Calculated properties

| crystal | space group | case | functional | result |
|---|---|---|---|---|
| LiCd2GaS4 | I-4, tetragonal | - | MACE-MPA-0 (machine-learned potential) | VRH shear modulus G 20.96 GPa; Young's modulus (Voigt–Reuss–Hill average) 54.73 GPa; C11 65.72 GPa; C12 40.28 GPa; C13 37.45 GPa; C33 60.87 GPa |
| Ti4MoPt3 | P4/mmm | - | PET-OMat-S (machine-learned potential) | VRH shear modulus G 49.44 GPa; Young's modulus (Voigt–Reuss–Hill average) 135.8 GPa; C11 222.4 GPa; C12 184.5 GPa; C13 126.4 GPa; C33 292.9 GPa |
| HfPtS2Se2 | Cm, monoclinic | same cell size and shape as HfSnS2Se2 | r²SCAN+rVV10 | VRH shear modulus G 15.58 GPa; Young's modulus (Voigt–Reuss–Hill average) 35.64 GPa; Poisson's ratio from the Hill-averaged bulk and shear moduli 0.144 |
| CsCaP | P4/nmm, tetragonal | - | r2SCAN meta-GGA | VRH shear modulus G 12.73 GPa; Young's modulus (Voigt–Reuss–Hill average) 32.44 GPa; C11 51.00 GPa; C12 8.42 GPa; C13 15.45 GPa |
| HgMg3Se2Te2 | R3m, rhombohedral | - | MACE-MPA-0 (machine-learned potential) | VRH shear modulus G 13.85 GPa; Young's modulus (Voigt–Reuss–Hill average) 37.09 GPa; C11 62.02 GPa; C12 28.98 GPa; C13 24.46 GPa; C33 64.68 GPa |
| FeCo3Pd | P1, triclinic | chemically ordered, P1 | EAM (force field) | VRH shear modulus G 48.51 GPa; Young's modulus (Voigt–Reuss–Hill average) 132.6 GPa; ω_max(Γ) of the simulation cell 280.1 1/cm; E − E(Cm ordering) 0.718 meV/atom; Poisson's ratio from the Hill-averaged bulk and shear moduli 0.367; longitudinal wave speed cL in a polycrystal 4.978 km s⁻¹ |
| Ba2CaMnO6 | Fm-3m, cubic | - | CHGNet 0.3.0 (machine-learned potential) | VRH shear modulus G 37.14 GPa; Young's modulus (Voigt–Reuss–Hill average) 98.68 GPa; C11 160.8 GPa; C12 63.57 GPa; C44 30.99 GPa; Poisson's ratio from the Hill-averaged bulk and shear moduli 0.329 |
| W4Ru2CoCu | Amm2 | - | PET-OMat-S (machine-learned potential) | VRH shear modulus G 104.2 GPa; Young's modulus (Voigt–Reuss–Hill average) 275.2 GPa; Poisson's ratio from the Hill-averaged bulk and shear moduli 0.321; longitudinal wave speed cL in a polycrystal 5.077 km s⁻¹; polycrystalline shear wave velocity 2.607 km s⁻¹; elastic-constant Debye temperature TD 357.7 K |